Calculated properties

Within r2SCAN+rVV10, the ligand transfer F* + SiCl(CH3)3 → Cl* + SiF(CH3)3, which hands Cl to a top Zn atom (originally bonded to 5 F) on ZnF2(110) surface (surface unit cell of 1.65 nm²) is found to have a Cl-Zn distance at the transition state (a bond that the reaction forms) of 2.31 Å, a Si-F distance at the transition state (a bond that the reaction forms) of 2.20 Å, a Si-Cl distance at the transition state (a bond that the reaction breaks) of 2.42 Å and a lower bound on the transition state's imaginary frequency of 138 cm-1.